[SevenNet-0 (machine-learned potential)] tetragonal SrSnO3 (I4/mcm): heat of formation = -2.25 eV/atom
[SevenNet-l3i5 (machine-learned potential)] tetragonal AsCaRh (P42/mmc): heat of formation = -0.32 eV/atom
[r²SCAN] Zr4N2SbS (P-6m2): heat of formation = -1.55 eV/atom
[MS1] Ag2S3 (Fdd2) (remark: doubtful: it relaxed to a cell whose proportions differ from the given one's by over 8%): heat of formation = 0.05 eV/atom
[MACE-MPA-0 (machine-learned potential)] RbNa2Bi (Cmcm): heat of formation = -0.36 eV/atom
[GGA-PBEsol] tetragonal GeS4Sc5 (I4/m): heat of formation = -1.79 eV/atom
[LDA] tetragonal HfScSn (P4/nmm) (remark: doubtful: it includes the strain energy of another functional's geometry): heat of formation = -0.55 eV/atom
[HSE06] trigonal AuNi7Sn8 (P-3m1): heat of formation = -0.25 eV/atom
[r²SCAN] rhombohedral CsSbSeTe (R3m): heat of formation = -0.69 eV/atom
[r²SCAN] monoclinic Mg6S3SeTe2 (Cm) (remark: doubtful: it includes the strain energy of another functional's geometry): heat of formation = -1.38 eV/atom
[optB86b-vdW] orthorhombic potassium aurate(III) (Cmcm) (remark: doubtful: it includes the strain energy of another functional's geometry): heat of formation = -0.94 eV/atom
[r²SCAN] monoclinic Hg3I3Sb (Pm): heat of formation = -0.36 eV/atom